Computed values

Cs2PdI2Br4 (space group I4/mmm), element: Cs by harmonic phonons (PBEsol, with r²SCAN's Born charges) -> lowest optical phonon frequency at Γ (PBEsol, negative if imaginary) 24 cm⁻¹, PBEsol maximum zone-center phonon frequency without the nonanalytic term 257 cm⁻¹, PBEsol frequency of the softest cell-doubling mode (negative values denote imaginary modes) 12 cm⁻¹, largest imaginary phonon frequency from PBEsol (shown as negative, 0 if none) 0 cm⁻¹, upper edge of the PBEsol phonon spectrum 262 cm⁻¹, ⟨ω$_{ph}$⟩ from PBEsol 85 cm⁻¹
cubic TaSmRa$_2$O$_6$ (space group Fm$\bar{3}$m) by DFT-r2SCAN -> cell volume per atom 16.1 Å3/atom
Na2SnAs2 (space group Pna21) by r²SCAN+rVV10 -> formation energy from the elements -0.41 eV per atom
trigonal Zr$_2$NF$_2$ (space group P$\bar{3}$m1) by a learned potential, on a structure that the potential relaxed and DFT didn't -> equilibrium volume V$_0$ from ML force field relaxation only (no DFT relaxation) 12.68 Å3/atom, MLIP formation energy (MLIP-relaxed structure, no DFT relaxation) -2.598 eV per atom, ML-potential decomposition energy (negative if stable, structure relaxed by the potential and not by DFT) 179 meV/atom